Simulation summary

We ran a learned potential (on structures that it relaxed and DFT didn't) on scheelite WSrO4 (ion: Cu, by: interstitial, directions: 1) and found that its MLIP migration barrier of interstitial Cu along the lowest-energy path is 0.936 eV.